DFT results

When the initial uptake of tetrakis(ethylmethylamido)hafnium after the inhibitor butylphosphonic acid (100 Pa; a layer with a one-molecule gap in each cell wherever it stays) on clean Cu(111) surface versus an a-SiO2 surface with 4.1 OH groups per nm² (at 10 Pa precursor) is calculated with transition-state theory on r²SCAN+rVV10 (no better than guessing on published processes) (remark: this method missed its lab check on sticking probabilities; first steps on ideal surfaces, not a film's selectivity; one patch of a glass that a learned potential made; the limits are for a further step that takes 1 s or no time; the slab has a lower form; this approach missed its lab check on selectivity; uptake on Cu(111) is rough; uptake on SiO2 may be too high), the lower limit of log10 of the uptake-rate ratio Cu(111)/SiO2 at 150 °C is -51.1, the lower limit of log10 of the uptake-rate ratio Cu(111)/SiO2 at 250 °C is -43.1, the lower limit of log10 of the uptake-rate ratio Cu(111)/SiO2 at 350 °C is -37.7, the upper limit of log10 of the uptake rate on Cu(111) over that on SiO2 at 150 °C is -20.5, the upper limit of log10 of the uptake rate on Cu(111) over that on SiO2 at 250 °C is -18.5 and the upper limit of log10 of the uptake rate on Cu(111) over that on SiO2 at 350 °C is -17.0.